Hf2CoAu (P21/m), (100) surface, 10.0 Å film | MS-PBEl | work function 4.25 eV
NbSc2LiO6 (R3, no. 146), lithium-site lead (PbLi), 1 in 4 | AK13 | net spin moment of the cell 1 μB | largest spin moment on one atom 0.664 μB